First-principles data

compound, case, method, remark, mean ICOHP for H-O pairs where the added H binds to 1 O [eV], mean H-O bond order (ICOBI) for added H bonded to 1 O
"HCl-covered hydroxylated monoclinic HfO2(-111) (terminal OH 2.3 nm⁻², bridging OH 2.3 nm⁻², HCl 4.6 nm⁻²)", cell area 1.31 nm², r²SCAN+rVV10, from a provisional projection, -8.77, 0.70
(0001)-oriented α-quartz SiO2 taken from a bare surface of siloxane bridges to a loading of 0.7 adsorbed HF per nm², cell area 1.44 nm², r²SCAN+rVV10, "a rebuilt layer, which a real surface needn't reach; from a provisional projection", -9.63, 0.72